PET-OMat-S (machine-learned potential) run on Ba4LiZn (space group P4/mmm) finished: G_VRH = 7.18 GPa, modulus of elasticity (Hill average) = 17.43 GPa, C11 = 21.24 GPa, C12 = 4.60 GPa, C13 = 6.02 GPa, C33 = 16.05 GPa